SrNiAg (Cmcm) by r2SCAN => formation energy 0.02 eV/atom
BiP2O6F (P2_1/c) by r²SCAN+rVV10 => formation energy -2.17 eV/atom
KPbP (P3m1), spin-paired calculation by r²SCAN+rVV10 => formation energy -0.38 eV/atom
PdCrSe3 (P2_1/m) by r²SCAN+rVV10 => formation energy -0.56 eV/atom
Y2TiSnO6 (P21/m) by r²SCAN+rVV10 => formation energy -3.29 eV/atom
PAt3O4 (P2/c) by r²SCAN+rVV10 => formation energy -1.12 eV/atom
HfZnP (R-3m) by r²SCAN+rVV10 => formation energy -0.66 eV/atom
ScGaO (Pc) by r2SCAN => formation energy -2.29 eV/atom
Li3BaCuTe3 (Pmm2) by r²SCAN+rVV10 => formation energy -1.16 eV/atom
NaBe3AlC2H2 (P63mc) by r2SCAN => formation energy -0.19 eV/atom
AuSn2SiAs3 (Pc) by r²SCAN+rVV10 => formation energy -0.03 eV/atom
In2HfGeTe6 (P3) by r²SCAN+rVV10 => formation energy -0.50 eV/atom